formula  space group  case  theory  result
monoclinic hafnium titanium carbide HfTi5C3  C2/m, No. 12  neutral vacant C site (Va_C) (site 4 of 4), cell size N_atoms = 36  DFT (r2SCAN)  average nearest-neighbor outward relaxation at the defect site 0.016 Å; displacement d_max of the most displaced host atom 0.115 Å
tetragonal barium zinc gallium silicide Ba2Zn4Ga3Si  P-4m2, No. 115  neutral vacant Ga site (Va_Ga) (5-fold site), cell size N_atoms = 30  DFT (PBEsol)  electronic density of states near the Fermi level (within about 0.4 eV) 0.460 states/eV per atom